DFT results

Q: What does TASK give for tungsten trioxide (No. 60) (+3.6% strain applied along the [001] axis) (remark: doubtful)?
A: The directional harmonic mean hole mass ⟨1/mh*⟩⁻¹ is 1.587 m_0.

Q: What does DFT-PBEsol give for GeAs2O7 (No. 176) (remark: doubtful)?
A: The directional harmonic mean hole mass ⟨1/mh*⟩⁻¹ is 2.712 m_0.

Task: estimate the DFT-HSE06 result for NiPbC2O6 (No. 166) (pressurized to 2.5 GPa).
Answer: directional harmonic mean hole mass ⟨1/mh*⟩⁻¹ 1.595 m_0 and maximum local spin moment 1.772 μB

Q: What does DFT-PBEsol give for a 2D slab of AgAs2BiSe6?
A: The directional harmonic mean hole mass ⟨1/mh*⟩⁻¹ is 0.220 m_0.

Task: estimate the r²SCAN+rVV10 result for C3H6CrN2O6 (No. 11) (biaxially strained by -0.75% in the (001) plane) (remark: doubtful).
Answer: directional harmonic mean hole mass ⟨1/mh*⟩⁻¹ 5.070 m_0

Q: What does DFT-PBEsol give for CrLiSe2 (No. 166) (remark: doubtful)?
A: The directional harmonic mean hole mass ⟨1/mh*⟩⁻¹ is 1.618 m_0.

Q: What does DFT-r2SCAN give for Pb3STeSe (C2/m) (+1.2% biaxial strain in the (100) plane) (remark: doubtful)?
A: The directional harmonic mean hole mass ⟨1/mh*⟩⁻¹ is 0.151 m_0.

Q: What does DFT-PBEsol give for KLiZnTe2 (I-4m2) (remark: doubtful)?
A: The directional harmonic mean hole mass ⟨1/mh*⟩⁻¹ is 0.632 m_0.